formula; space group; theory; net moment [μB/atom]
CsRbPt; P63/mmc; r²SCAN+rVV10; 0.00
Co3Ge4; I4122; r²SCAN; 0.14
ReCoP; Pnma; BEEF-vdW; 0.00
Na2Pt2B; Pbam; r²SCAN; 0.00
α-SnS; Pnma; optB86b-vdW; 0.00
HfNbN2; P63/mmc; r²SCAN; 0.00
CaMgBi2; P4/nmm; r²SCAN; 0.00
ScNbS4; P2; r²SCAN; 0.00